Calculated properties

Formula & Space group & Functional & Electron-phonon coupling strength \\
\hline
Sc3TiN4 & Cmmm & linear response in r²SCAN & 0.312 \\